LiZrRhSi (F-43m)
functional: DFT (LDA)
mean electron mass: 0.44 m_e